First-principles data

WN (space group Pm3̄m, #221), diffusion of interstitial hydrogen, H₂ pressure of 1 bar, dilute-solution approximation, neglecting tunneling and compound formation by PBEsol + harmonic transition-state theory on rescaled r2SCAN geometries and vibrations (remark: not checked against measurements) → log₁₀ of the permeability Φ (atoms m⁻¹ s⁻¹) at 400 °C 8.4, log₁₀ of the permeability Φ (atoms m⁻¹ s⁻¹) at 800 °C 12.6
the reaction Mo(NH2)(OH)* → MoO(NH2)* + H* on Mo/N-terminated β-Mo2N(001) by r2SCAN+rVV10//rev-vdW-DF2 (remark: the same calculation in rev-vdW-DF2 missed its lab check; the program warned about an electronic state) → transition-state energy relative to the adsorbed reactant 0.83 eV
amorphous In-Ga-O with In:Ga = 1:1, In atom (neighbours O at 2.01, 2.06, 2.09, 2.27 and 2.54 Å; nearest metal Ga at 3.30 Å; 3.92 Å from the defect) at an O vacancy holding one H (charge 0; as H on metal; the missing O was bonded to 1 In and 2 Ga; nearest metals In at 1.6 Å, Ga at 2.0 Å, Ga at 2.7 Å, Ga at 3.5 Å and In at 3.7 Å) by HSE06 on r2SCAN geometries (remark: not checked against measurements; a learned potential made the glass; this method's Ga and In couplings were 30 to 70% too small in two measured radicals; the isotropic part lacks core polarization; this form is never the stable one in HSE06) → a_iso(¹¹⁵In) 55.1 MHz, weakest principal hyperfine coupling to the indium-115 nucleus 53.0 MHz, principal ¹¹⁵In hyperfine coupling constant of intermediate magnitude 53.1 MHz, principal ¹¹⁵In hyperfine coupling constant of greatest magnitude 59.2 MHz
pair of neutral Sc and Ru atoms in vacuum, lowest of the calculated electronic states by scalar-relativistic r2SCAN → splitting between the two lowest-energy electron configurations found (R = 0.3 Å) 0.41 eV, splitting between the two lowest-energy electron configurations found (R = 0.35 Å) 0.01 eV, splitting between the two lowest-energy electron configurations found (R = 0.45 Å) 0.93 eV, splitting between the two lowest-energy electron configurations found (R = 0.5 Å) 0.69 eV, splitting between the two lowest-energy electron configurations found (R = 0.6 Å) 0.59 eV, splitting between the two lowest-energy electron configurations found (R = 1.8 Å) 0.21 eV
BHN(CH₃)₂(a) → BN(CH₃)₂(a) + H(a) on the Mo(110) facet by harmonic transition-state theory on optB88-vdW//rev-vdW-DF2 (remark: the same calculation in rev-vdW-DF2 missed its lab check on barriers) → log10 of the forward rate constant in s⁻¹ at 200 °C 10.0, log10 of the forward rate constant in s⁻¹ at 300 °C 10.6, log10 of the forward rate constant in s⁻¹ at 400 °C 11.0, log10 k_b (s⁻¹ per site, unit coverages) at 300 °C 9.8
wurtzite GaN, niobium at the gallium position, spin-polarized, total moment 1 μB at charge state +1 and 2 μB at charge state 0 by HISS + one-dimensional multiphonon theory with HSE06 coupling (remark: other routes probably dominate; such values missed their lab check badly, and real capture can be far faster) → electron trapping cross-section at 300 K, direct multiphonon mechanism, trap charge +1 before capture 4.5e-16 cm²
gaseous bis(acetylacetonato)tin (Sn(acac)2), C atom (bonded to H and 2 C; one of 2 alike), gas phase, single molecule by r2SCAN on r2SCAN+rVV10 geometries → ground-state QTAIM charge of C 0.02 e, Bader charge of C with the core hole (hole charge included) -1.25 e
reaction P2* → 2 P* on Al-terminated RuAl(100) by r2SCAN+rVV10//rev-vdW-DF2 (remark: the same calculation in rev-vdW-DF2 missed its lab check; the top lies below the separated reactants or products) → transition-state energy relative to the adsorbed reactant -0.03 eV
beta-Ga₂O₃ (space group C2/m, #12), potassium at the gallium position, at the 4i position with 6 O nearest neighbours, average bond length 2.00 Å, with elemental reservoirs by r2SCAN with HSE06 band edges (remark: a lower state may be missing; not converged with the cell's size; not checked against measurements) → defect formation energy with E_F halfway between the VBM and CBM 6.22 eV, preferred defect charge q with the electron chemical potential at mid-gap -2 e
gaseous SiEtCl2, name: dichloro(ethyl)silicon by ωB97M-V//ωB97X-D3(BJ) → electron affinity (adiabatic) 2.29 eV
CH₃O* + SiH* formation from SiHOCH₃* on the (210) plane of HfSi with a terminating Si layer (unit cell edges b < c < a) by RPBE//rev-vdW-DF2 → transition-state energy relative to the adsorbed reactant 0.30 eV
transition state of the gas-phase ligand exchange Rh(acac)(cod) + BH3 → RhH(cod) + BH2OC(CH3)(CHC(CH3)(O)), singlet path, step 2 of 2; acac: acetylacetonate, cod: 1,5-cyclooctadiene by ωB97X-D3(BJ) → separation of the boron and oxygen atoms between which the reaction forms a bond 1.48 Å, MBO(B–O) for the bond formed during the reaction 0.85
bare AlN(10-10), surface N atom (bonded to 3 Al, and to Al of the adsorbate; level with the adsorbate-free surface's top heavy atom) beside intact adsorbed AlMe3, coverage 1.08 per nm² by r2SCAN on r2SCAN+rVV10 geometries (remark: at best metastable, as a reacted form is lower) → ground-state QTAIM charge of N -2.42 e, Bader charge of N with the core hole (hole charge included) -1.78 e
w-GaN:Gd with Gd at 8.33% of cation sites, stress-free, Ga₄₄Gd₄N₄₈ SQS supercell, one configuration by HSE (remark: not checked against measurements) → static k value perpendicular to the c-axis at fixed strain 9.89, static relative permittivity ε_r along c at constant strain 11.33
amorphous InGaZnO_x (In/Ga/Zn molar ratio 5/1/6), Zn atom (bonded to 4 O; 2.91 Å from the defect) at interstitial H (charge -1; as a hydroxyl; nearest metals Zn at 2.3 Å, In at 2.6 Å, In at 2.8 Å, Zn at 2.9 Å and In at 2.9 Å) by r²SCAN (remark: not checked against measurements; a learned potential made the glass; it may ionize in a larger cell; metals trap two of the electrons, and in HSE06 such forms are almost never as stable as charge +1; without the cell's charged background, about 0.2 eV higher per unit of positive charge; with the core hole its sign may differ) → initial-state contribution to the Zn 1s binding energy shift from the average over Zn atoms in the defect-free film -0.09 eV, Zn 1s binding energy shift in the initial-state approximation, relative to the same atom without the defect 0.02 eV
amorphous InGaZnO_x (In/Ga/Zn molar ratio 2/1/1), O atom (bonded to 4 In; 3.27 Å from the defect) at an O vacancy holding one H (charge -1; as H on metal; the missing O was bonded to 1 In, 1 Ga and 1 Zn; nearest metals Zn at 1.9 Å, In at 2.2 Å, Ga at 2.4 Å, Ga at 3.0 Å and Ga at 3.4 Å) by LAK on r2SCAN geometries (remark: such values missed their lab check; a learned potential made the glass; metals trap two of the electrons, and in HSE06 such forms are almost never as stable as charge +1; includes a lasting rearrangement of the glass) → ¹⁷O quadrupole coupling constant (C_Q) -1.43 MHz
Ba-doped monoclinic ZrO₂ (P21/c) with Ba on 3.12% of cation sites and charge-compensating vacancies on 1.56% of O sites, epitaxially strained to the (001) plane of the polar phase at 0% biaxial strain, in its own lowest-energy orientation, single Zr₃₁BaO₆₃ SQS by r2SCAN+rVV10 → average Bader charge of Ba 1.54 e, average Bader charge of Zr 2.67 e, average Bader charge of O -1.34 e
SiH₂Cl₂/TaSi₂(101̄2) (Si-terminated) by rev-vdW-DF2 (remark: this method missed its lab check; some starts fell apart, so it may be short-lived) → adsorption energy (negative values indicate binding) -0.88 eV, E_f [HCl(g)/SiH₄(g)/H₂(g) reference] -2.47 eV
wurtzite-phase Al₀.₆₇Sc₀.₃₃N (0001) layer between two grounded Si-terminated NiSi₂ (111) contacts, 8 cation planes thick, ordered alloy with zigzag chains of the rarer cation, fluorite-type NiSi2 strained to fit the film, abrupt single-domain model by r2SCAN+rVV10 (remark: not checked against measurements) → normalized out-of-plane polarization P/P_bulk in the middle of the film 100 %
the second intermediate in the aqueous cleavage of the Ge-Ge bond of Ge(OGeH3)3-GeH3 (a cluster model of germanium under its native oxide) by water, 3 further explicit waters, in pure water, associative path; at this point: with the bond broken and a new group on the center by ωB97M-V/SMD//B3LYP-D4 → net atomic charge of the germanium centre from intrinsic atomic orbitals 1.74 e, IAO atomic charge on the departing Ge atom -0.37 e
gaseous zirconium tetrabromide (ZrBr4), Zr atom (bonded to 4 Br), gas phase, single molecule by r2SCAN ΔSCF on r2SCAN+rVV10 geometries (remark: its lab check passed, but lacked some of these elements; less sure for a transition metal in a compound) → ΔBE(Zr 3d5/2) vs. gas-phase ZrCl₄ (reference Zr bonded to 4 Cl) -0.55 eV, Zr 3d5/2 XPS shift due to initial-state effects, relative to Zr with 4 bonded Cl neighbors in ZrCl₄ vapor -0.09 eV, Zr 3d5/2 BE shift due to final-state effects, referenced to Zr with 4 bonded Cl neighbors in ZrCl₄ vapor -0.46 eV
F_O in amorphous In-Ga-Zn-O (In:Ga:Zn = 1:1:4), site: O, original coordination: 4 Zn (1.99, 2.03, 2.04, 2.09 Å) by HISS (remark: a learned potential made the glass; not checked against measurements; one site in one model) → incorporation energy of ½F₂ into the O vacancy (initial charge 0, final charge +1, Fermi energy at the CBM, negative if exothermic) -4.85 eV, incorporation energy of ½F₂ into the O vacancy (initial charge +2, final charge +1, Fermi energy at the CBM, negative if exothermic) -5.72 eV
the gas-phase dissociation TaOF⁻ → TaO + F⁻ by ωB97M-V//ωB97X-D3(BJ) (remark: not checked against measurements) → dissociation energy (T = 0 K) 4.23 eV
zinc-blende GaP (space group F-43m), Si on P's site by DD-RSH-CAM (remark: a further charge may be stable; this method missed its lab check) → max. stable charge state q 0.00 e, lowest stable charge state -1 e